When Co₅Si [#65] is calculated with PET-OMat-S (machine-learned potential), the energy of formation is -0.17 eV per atom.
When Ag₂ZnSiSe₄ [#31] is calculated with DFT-LDA (remark: doubtful: it includes the strain energy of another functional's geometry), the energy of formation is -0.30 eV per atom.
When Sc4GaN5 [R-3m] is calculated with PET-MAD-S 1.6 (machine-learned potential), the energy of formation is -1.82 eV per atom.
When In₂Sb₂TeS₃Se₂ [#6] is calculated with rVV10, the energy of formation is -0.27 eV per atom.
When ZnInGaS4 [I-4] is calculated with SOGGA, the energy of formation is -0.67 eV per atom.
We ran MACE-MPA-0 (machine-learned potential) on TiIrRhIn [#119] and found that its energy of formation is -0.62 eV per atom.
We ran rev-vdW-DF2 on Sc₄InGaN₆ [#12] (remark: doubtful: it includes the strain energy of another functional's geometry) and found that its energy of formation is -1.37 eV per atom.
We ran PET-OMat-S (machine-learned potential) on TiPtAu₂ [#123] and found that its energy of formation is -0.30 eV per atom.
When In₂H₂O₂SeS [#6] is calculated with DFT-LDA (remark: doubtful: it includes the strain energy of another functional's geometry), the energy of formation is -1.13 eV per atom.
We ran DFT-LDA on Sn₃TeSe₅ [#156] (remark: doubtful: it includes the strain energy of another functional's geometry) and found that its energy of formation is -0.27 eV per atom.
When SrZnSn [#194] is calculated with DFT-LDA (remark: doubtful: it includes the strain energy of another functional's geometry), the energy of formation is -0.55 eV per atom.
When W₂S₃O₃ [#12] is calculated with GGA-PBEsol, the energy of formation is -1.10 eV per atom.
We ran SOGGA on In₄AlPSb₄ [#160] and found that its energy of formation is -0.02 eV per atom.
When PbSiC [#8] is calculated with r²SCAN, the energy of formation is 0.59 eV per atom.
We ran HSE on CaAuSi [Pmma] (remark: doubtful: it includes the strain energy of another functional's geometry) and found that its energy of formation is -0.57 eV per atom.
We ran GGA-PBEsol on Au₂HgCl₃I [#1] (remark: doubtful: it relaxed to a cell whose proportions differ from the given one's by over 8%) and found that its energy of formation is -0.30 eV per atom.
When Nb₃W₃AlSn [#146] is calculated with HSE, the energy of formation is -0.10 eV per atom.
When VMnIn2 [F-43m] is calculated with HSE, the energy of formation is 0.28 eV per atom.
When PtAgCuAl [#131] is calculated with optPBE-vdW, the energy of formation is -0.35 eV per atom.
We ran BEEF-vdW on CaTeF6 [Fm-3m] (remark: doubtful: it includes the strain energy of another functional's geometry) and found that its energy of formation is -2.87 eV per atom.
When Ba2SrAu [P4/mmm] is calculated with HSE, the energy of formation is -0.34 eV per atom.
When PdTeSe [#31] is calculated with optB86b-vdW, the energy of formation is -0.26 eV per atom.
When NbV₂Au₃ [#123] is calculated with r²SCAN, the energy of formation is 0.00 eV per atom.
When TaRh₂Al [#123] is calculated with r2SCAN+rVV10+SOC, the energy of formation is -0.85 eV per atom.